Crystal & Symmetry & System & Functional & Ionization potential [eV] \\
\hline
Ti$_{3}$Pt$_{4}$Bi$_{2}$Sb$_{2}$(1 0 1) surface & I$\bar{4}$2m, no. 121 & Pt-terminated, with Sb beneath, from the bulk band edges & r²SCAN & 4.65 \\
LiAlCl$_{4}$(0 1 0) surface & P2$_{1}$/c, no. 14 & Li-terminated, with Cl beneath, from the bulk band edges & r²SCAN & 8.32 \\
AgGaTeSe(1 1 0) surface & I2$_{1}$2$_{1}$2$_{1}$, no. 24 & Se-terminated, with AgGa beneath, from the bulk band edges & r²SCAN+rVV10 & 5.50 \\
K$_{3}$NbS$_{4}$(0 1 0) surface & Pnma, no. 62 & K-terminated, with S beneath, from the bulk band edges & HSE & 4.82 \\
half-Heusler TiCoAs(1 1 0) surface & F$\bar{4}$3m, no. 216 & TiCoAs-terminated, with TiCoAs beneath, from the bulk band edges & HSE & 4.57 \\
MgSn2O3 & Pnma & (100) surface, ending in O over O and Sn, from the bulk band edges & r²SCAN & 4.47 \\
CuPN$_{2}$(1 0 2) surface & I$\bar{4}$2d, no. 122 & N-terminated, with Cu$_{2}$P$_{2}$N$_{2}$ beneath, from the bulk band edges & r²SCAN & 5.56 \\
Cs4Zn3F10 & Cmce & (001) surface, ending in half a plane of F over Zn, from the bulk band edges & r²SCAN & 7.35 \\
NaCuZr2F11 & P-1 & (010) surface, ending in F over F and Zr, from the bulk band edges & r²SCAN & 7.71 \\
Ag$_{5}$(PO$_{4}$)Te(1 0 1) surface & P4/nmm, no. 129 & terminated by 2 O, with O beneath, from the bulk band edges & r²SCAN & 5.39 \\
β-CrAsO$_{4}$(0 1 0) surface & - & terminated by half a plane of Cr, with O beneath, from the bulk band edges & r²SCAN+U & 5.94 \\
orthorhombic Gd$_{2}$TiO$_{5}$(2 1 0) surface & - & terminated by 3 O, with O beneath, from the bulk band edges & r²SCAN & 6.41 \\
Ba$_{3}$PN(0001) surface & P6$_{3}$/mmc, no. 194 & terminated by half a plane of N, with Ba$_{3}$P beneath, from the bulk band edges & r²SCAN+rVV10 & 3.42 \\
LaSiBO$_{5}$ stillwellite(10$\bar{1}$0) surface & P3$_{1}$, no. 144 & O-terminated, with O, LaSi (out of LaSiO) and O beneath, from the bulk band edges & r²SCAN & 7.44 \\
ordered CuGaSe$_{1.5}$S$_{0.5}$(1 1 $\bar{1}$) surface & C2, no. 5 & CuGaSeS-terminated, with Cu beneath, from the bulk band edges & r²SCAN & 5.12 \\
Mg(NH3)(H5BN)2 & P21/c & (100) surface, ending in half a plane of H over N, from the bulk band edges & r²SCAN+rVV10 & 5.34 \\
Rb$_{2}$CrO$_{4}$(1 0 0) surface & Pnma, no. 62 & Rb-terminated, with 2 O, O, Cr and O beneath, from the bulk band edges & r²SCAN & 6.46 \\
ordered Mg$_{0.75}$Zn$_{0.25}$Te(2 1 0) surface & P$\bar{4}$3m, no. 215 & terminated by half a plane of MgZn, with Te beneath, from the bulk band edges & r²SCAN+rVV10 & 6.08 \\
YZnAsO(1 0 1) surface & P4/nmm, no. 129 & Y-terminated, with ZnO beneath, from the bulk band edges & r²SCAN & 3.15 \\
BaTeSe$_{3}$(1 0 0) surface & Pnma, no. 62 & Te-terminated, with 3 Se beneath, from the bulk band edges & HSE & 5.08 \\
rhombohedral K$_{2}$Sn$_{2}$O$_{3}$(0001) surface & R$\bar{3}$m, no. 166 & terminated by half a plane of K, with Sn beneath, from the bulk band edges & r²SCAN & 2.57 \\
Li$_{2}$CoSnS$_{4}$(0 1 1) surface & Pc, no. 7 & terminated by 0.5 Li (out of LiS), with S beneath, from the bulk band edges & HSE & 6.56 \\
BeB$_{12}$C$_{2}$(10$\bar{1}$4) surface & R$\bar{3}$m, no. 166 & terminated by 3 B, with 3 B and C beneath, from the bulk band edges & HSE & 5.98 \\
Li3PO4 & Pnma & (100) surface, ending in Li2O2 over PO, from the bulk band edges & HSE & 7.40 \\
LiSrP$_{3}$O$_{9}$(0 0 1) surface & P$\bar{1}$, no. 2 & O-terminated, with P, O, O and 2 O beneath, from the bulk band edges & HSE & 10.89 \\
Sr$_{3}$NF$_{3}$(1 0 0) surface & Pm$\bar{3}$m, no. 221 & SrF$_{2}$-terminated, with Sr$_{2}$NF beneath, from the bulk band edges & HSE & 2.49 \\
HgBeS$_{2}$(1 0 1) surface & I$\bar{4}$2d, no. 122 & terminated by half a plane of S, with Hg beneath, from the bulk band edges & HSE & 6.92 \\
alpha-quartz GeO2 & P3121 & (01-11) surface, ending in O over GeO, from the bulk band edges & r²SCAN & 10.16 \\
C$_{24}$H$_{28}$B$_{2}$CaN$_{16}$O$_{2}$(0 1 1) surface & P$\bar{1}$, no. 2 & terminated by H (out of C$_{2}$H$_{2}$N), with CHN (out of C$_{3}$H$_{3}$N), half a plane of C$_{2}$N$_{2}$, C$_{2}$H$_{2}$ (out of C$_{3}$H$_{3}$N), H, H, C$_{2}$H$_{2}$, C$_{2}$HN (out of C$_{2}$H$_{2}$N) and N beneath, from the bulk band edges & HSE & 7.02 \\
ordered BeTe$_{0.6}$Se$_{0.4}$(0 0 1) surface & I$\bar{4}$m2, no. 119 & terminated by half a plane of Be, with Se, Be and Te beneath, from the bulk band edges & HSE & 5.64 \\
ZnIn2SnSb4 & I-42m & (101) surface, ending in half a plane of Zn over Sb, from the bulk band edges & r²SCAN+rVV10 & 4.57 \\
C4H16I4N2O2Pb & P21/c & (100) surface, ending in OH over H, H and H, from the bulk band edges & r²SCAN+rVV10 & 5.67 \\